DFT results

[r2SCAN meta-GGA] Rb2CuAuC4 (Pmmm), at 1.5 GPa (remark: without LO-TO splitting): highest phonon wavenumber at q = 0 (without LO–TO splitting) = 2052 cm-1
[r2SCAN meta-GGA] B₂NP (Pmn2₁, orthorhombic): CBM effective mass = 0.61 m₀
[r2SCAN meta-GGA] ordered SnGe₁.₅Si₀.₅N₄ (R3m, rhombohedral): calculated band-gap energy = 2.00 eV
[HSE03] BaIrSiO6 (P312), +2% uniaxial strain along [11-20]: total magnetic moment per atom = 0.33 μB/atom
[DFT (PBEsol)] Ni4AuSn3 (P4/mmm): near-Fermi-level density of states (DOS, window half-width ≈ 0.2 eV) = 0.446 states/eV per atom, Hill shear modulus = 29.12 GPa, Young's modulus (Voigt–Reuss–Hill average) = 81.90 GPa, elastic modulus C11 = 190.9 GPa, elastic modulus C12 = 114.3 GPa, elastic modulus C13 = 132.7 GPa
[DFT (PBEsol)] Na₂TlInF₆ (R3, rhombohedral), under +3% shear between [0001] and [112̄0]: lowest optical phonon frequency at Γ (imaginary shown as negative) = 50.63 cm-1, mean electronic dielectric constant ε_∞ = 2.483, n_avg (long-wavelength limit, mean over directions) = 1.576
[WC] W₃VSi₂C₆ (P3m1, trigonal), under an applied pressure of 10 GPa: calculated band-gap energy = 0.00 eV
[MACE-MPA-0 (machine-learned potential)] Ag₂CdPbS₂Se₂ (Fmm2, orthorhombic), under +2.4% shear between [100] and [010] (remark: without LO-TO splitting): highest phonon wavenumber at q = 0 (without LO–TO splitting) = 254 cm-1
[DFT (PBEsol)] Hf₄NbMo (Cmmm, orthorhombic): near-Fermi-level density of states (DOS, window half-width ≈ 0.4 eV) = 1.159 states/eV per atom, Hill shear modulus = 50.29 GPa, Young's modulus (Voigt–Reuss–Hill average) = 133.9 GPa, largest normal-mode wavenumber at the simulation cell's Brillouin-zone center = 202.8 cm-1, Hf₅Mo–Nb₅Mo mixing energy (Cmmm endmembers as reference) = 69.72 meV per atom, Hill-averaged Poisson ratio = 0.331
[GFN1-xTB (tight binding)] InAl2P3 (Imm2), +2.4% biaxial strain in the (001) plane, other dimensions held: total energy per atom referenced to zero strain = 11.99 meV per atom, average in-plane stress (tensile positive) = 3.305 GPa
[DFT (PBEsol)] SrCu₂O₂ (I4₁/amd, tetragonal), (001)-plane biaxial strain: +0.5%: volume = 14.5 Å³/atom
[PET-OMat-S (machine-learned potential)] CoPdNi₄ (Cmmm, orthorhombic), (001)-plane biaxial strain: +1.5%: total energy per atom referenced to zero strain = 3.583 meV per atom, average in-plane stress (tensile positive) = 3.178 GPa
[HSE06 hybrid DFT] TaBiO₅ (C2/c, monoclinic), cell parameters taken from VBiO₅: calculated min. direct gap = 2.644 eV
[HSE06 hybrid DFT] ordered Cs₀.₅K₀.₅NaTe (P4mm, tetragonal): lattice parameter along the a axis = 5.206 Å, lattice parameter c = 8.476 Å, calculated density = 3.420 g/cm^3, average distance from each atom to its closest neighbor = 3.362 Å, minimum first-shell coordination distance d_min of K = 3.814 Å, maximum first-shell bond length around potassium = 3.885 Å
[r2SCAN meta-GGA] Cs₂WO₂S₂ (C2/c, monoclinic), (001)-plane biaxial strain: -1.5%: lattice parameter along the a axis = 11.84 Å, cell parameter along the b axis = 7.626 Å, calculated density = 4.513 g/cm^3, average distance from each atom to its closest neighbor = 2.267 Å, minimum first-shell coordination distance d_min of W = 1.759 Å, maximum first-shell bond length around tungsten = 1.759 Å
[DFT (PBEsol)] β-RbSiH₃: v_t (polycrystal) = 1.829 km/s, Debye temperature (elastic) = 234.5 K